MgGa2SnN4 (space group Pmm2) by PET-MAD-S 1.6 (machine-learned potential) → lowest zone-center optical phonon frequency (negative if imaginary) 134.2 cm⁻¹
CNb (space group Cmcm, No. 63) by HSE06 → lowest zone-center optical phonon frequency (negative if imaginary) 203.0 cm⁻¹
BMo$_{2}$Si (space group P6$_{3}$/mmc, No. 194) by PET-OMat-S (machine-learned potential) → lowest zone-center optical phonon frequency (negative if imaginary) 130.8 cm⁻¹
BaSnTe$_{2}$ (space group R$\bar{3}$m, No. 166) by PET-MAD-S 1.6 (machine-learned potential) → lowest zone-center optical phonon frequency (negative if imaginary) 41.14 cm⁻¹
B3N2P (space group I-4m2) by GFN1-xTB (tight binding) → lowest zone-center optical phonon frequency (negative if imaginary) 328.3 cm⁻¹
ordered Ba$_{0.5}$Sr$_{0.5}$Te (space group R$\bar{3}$m, No. 166) by PBEsol → lowest zone-center optical phonon frequency (negative if imaginary) 80.00 cm⁻¹, average high-frequency dielectric constant 6.272, zero-frequency electronic refractive index (directional average) 2.504, n$_{e}$ − n$_{o}$ 0.007
BaSr2O3 (space group Immm) by r2SCAN → lowest zone-center optical phonon frequency (negative if imaginary) 76.41 cm⁻¹
Ca$_{2}$Co$_{2}$Mg (space group Immm, No. 71), at the lattice parameters of Ca$_{2}$MgRh$_{2}$ by PBEsol → lowest zone-center optical phonon frequency (negative if imaginary) 127.2 cm⁻¹
rutile SnO2 (space group P42/mnm), +1.6% uniaxial strain along [110], other dimensions held by HSE06 → lowest zone-center optical phonon frequency (negative if imaginary) 138.9 cm⁻¹
Al$_{4}$As$_{6}$BGa (space group Cm, No. 8), at the lattice parameters of GaAl$_{4}$BP$_{6}$ by PBEsol → lowest zone-center optical phonon frequency (negative if imaginary) 29.29 cm⁻¹
Mo$_{2}$Si$_{3}$Ti (space group Amm2, No. 38), uniaxial ε_[010] = +1.5%, ε$_{⊥}$ = 0 by r2SCAN → lowest zone-center optical phonon frequency (negative if imaginary) 112.9 cm⁻¹
As$_{2}$Ba$_{4}$BrH (space group R$\bar{3}$m, No. 166), (0001) plane strained biaxially by +1.5% by r2SCAN+D4 → lowest zone-center optical phonon frequency (negative if imaginary) 36.21 cm⁻¹, average high-frequency dielectric constant 5.850, zero-frequency electronic refractive index (directional average) 2.419
B$_{2}$C$_{2}$Mg (space group Pnnm, No. 58), sheared by +3.6% between the [010] and [001] axes by PBEsol → lowest zone-center optical phonon frequency (negative if imaginary) 144.8 cm⁻¹, average high-frequency dielectric constant 8.786, zero-frequency electronic refractive index (directional average) 2.964
Ca$_{2}$O$_{3}$Sc (space group Immm, No. 71) by MACE-MPA-0 (machine-learned potential) → lowest zone-center optical phonon frequency (negative if imaginary) 123.2 cm⁻¹
CGa$_{2}$Mn$_{2}$Y (space group P4/mmm, No. 123) by PBEsol → lowest zone-center optical phonon frequency (negative if imaginary) 139.0 cm⁻¹
CuNiRhZr (space group Pmmm, No. 47) by PBEsol → lowest zone-center optical phonon frequency (negative if imaginary) 154.2 cm⁻¹